Calculated properties

ZrSiC2 [Cm], uniaxial strain ∥ [001]: -1%
functional: PET-MAD-S 1.6 (machine-learned potential)
ΔE vs. the undeformed cell: 1.419 meV per atom
σ (uniaxial, tension positive): -3.566 GPa